Calculated properties

Calculations on Sr2Ag5Zn5 in No. 183 with GGA-PBE yield an energy of formation of -0.21 eV per atom.
Calculations on ordered Ge0.5Sn0.25Si0.25N in No. 82 with r²SCAN+SOC (remark: doubtful: it includes the strain energy of another functional's geometry) yield an energy of formation of 0.26 eV per atom.